{"formula": "NbCl5 adsorbed on bare monoclinic HfO2(-111)", "case": "coverage 0.76 per nm², intact", "xc": "r²SCAN+rVV10", "remark": "at best metastable, as a reacted form is lower in r2SCAN+rVV10", "shortest bond from adsorbate Cl to surface Hf [angstrom]": 2.68, "shortest bond from adsorbate Nb to surface O [angstrom]": 1.86, "largest Δr(Nb–Cl) upon adsorption [angstrom]": 0.216}